Formula & Symmetry & Theory & Remark & Formation energy from the elements [eV/atom] \\
\hline
TaNbV2O10 & Pm & GGA-PBEsol & doubtful: it relaxed to a cell whose proportions differ from the given one's by over 8% & -2.51 \\
Ni6Al2In7 & R3, No. 146 & PET-OMat-S (machine-learned potential) & - & -0.22 \\